Q: What does r²SCAN give for Mg3MoN4 (C2/m)?
A: The electron density-of-states effective mass is 1.8 m₀, the electron effective density of states (Nc) at room temperature is 6e+19 cm⁻³, the ΔE to next CB is 0.67 eV, the effective mass of holes is 0.98 m₀, the effective hole mass for density of states calculations is 1.1 m₀ and the valence-band effective DOS at room temperature is 2.8e+19 cm⁻³.

Task: estimate the r2SCAN+rVV10 result for HgAuF5 (P-1).
Answer: electron density-of-states effective mass 0.49 m₀, electron effective density of states (Nc) at room temperature 8.5e+18 cm⁻³, ΔE to next CB 0.59 eV, effective mass of holes 1.5 m₀, effective hole mass for density of states calculations 1.7 m₀ and valence-band effective DOS at room temperature 5.6e+19 cm⁻³

Task: estimate the r2SCAN+U result for CuNiAlF6 (P-31c).
Answer: electron density-of-states effective mass 38 m₀, electron effective density of states (Nc) at room temperature 5.8e+21 cm⁻³, energy of the next same-spin conduction band above the lowest conduction band 0.00 eV, effective mass of holes 27 m₀, effective hole mass for density of states calculations 39 m₀ and valence-band effective DOS at room temperature 6e+21 cm⁻³

Q: What does r2SCAN+rVV10 give for ordered FrI0.2Br0.8 (Immm)?
A: The electron density-of-states effective mass is 0.33 m₀, the electron effective density of states (Nc) at room temperature is 4.8e+18 cm⁻³, the ΔE to next CB is 0.99 eV, the effective mass of holes is 1.3 m₀, the effective hole mass for density of states calculations is 4.8 m₀ and the valence-band effective DOS at room temperature is 2.6e+20 cm⁻³.